Calculated properties

aluminium (#225), atomic Cl_ads on the (111) face, Cl* in the middle of the terrace (CN = 1 to terrace Al), one adsorbate per 8.5 Å step length, non-reconstructed (332) vicinal slab, 13.1 Å terraces, close-packed B-step with a triangular microfacet
functional: DFT (PBEsol)
Δz above the unrelaxed top layer of the terrace: 2.69 Å
d$_{min}$(Cl-Al): 2.18 Å

iridium (#225), Ru impurity on the (111) surface, Ru adsorbed at a terrace fcc site, one atom every 8.1 Å along the step direction, unreconstructed stepped (332) surface with 12.5 Å wide terraces separated by close-packed, {111}-microfaceted B steps
functional: DFT (PBEsol)
Δz above the unrelaxed top layer of the terrace: 1.74 Å
d$_{min}$(Ru-Ir): 2.39 Å

molybdenum (#229), Bi impurity on the (110) surface, unreconstructed vicinal (5 4 $\bar{1}$) surface, steps along [1$\bar{1}$1], terrace width 11.5 Å, one Bi per 8.1 Å of step length, Bi substituting for a surface-layer Mo atom in the middle of the terrace
functional: DFT (PBEsol)
Δz above the unrelaxed top layer of the terrace: 0.69 Å
d$_{min}$(Bi-Mo): 2.89 Å

W (Im-3m), solute Al on the (110) surface, unreconstructed, with the step along [1-11], on the vicinal (5 4 -1) surface with terraces 11.6 Å wide, one Al per 8.2 Å of step, with Al as an adatom on the terrace
functional: DFT (PBEsol)
Δz above the unrelaxed top layer of the terrace: 1.88 Å
d$_{min}$(Al-W): 2.56 Å

Ru (P63/mmc), adsorbed atomic B on the (0001) surface, unreconstructed, with the B step (close-packed, with a triangular microfacet), on the vicinal (01-19) surface with terraces 10.5 Å wide on average, between A and B steps in turn, one B per 8.1 Å of step, with B in the terrace's middle, in an fcc hollow, bonded to 3 Ru of the terrace
functional: DFT (PBEsol)
Δz above the unrelaxed top layer of the terrace: 1.21 Å
d$_{min}$(B-Ru): 2.02 Å